Simulation summary

Task: estimate the DFT-HSE06 result for Cd$_\text{Cu}$ in YScAgCu (P4mm, tetragonal) (1 out of 8).
Answer: electronic density of states near the Fermi level (within about 0.4 eV) 0.583 states/eV per atom

Q: What does DFT-PBEsol give for a neutral Pt-on-Pd antisite (11-fold site) in Pt2Pd7 (P-62m) (27-atom cell, Pd-rich)?
A: The E$_{form}$ is -0.32 eV.

Q: What does optB86b-vdW give for a (10$\bar{1}$0)-oriented Sc$_6$WSb$_2$ surface (P$\bar{6}$2m, hexagonal) (19.6 Å slab)?
A: The work function Φ is 3.35 eV.

Q: What does r2SCAN+rVV10 give for the (110) surface of β-PbO2 (P42/mnm) (14.1 Å film)?
A: The E$_{vac}$ − E$_{VBM}$ is 7.79 eV.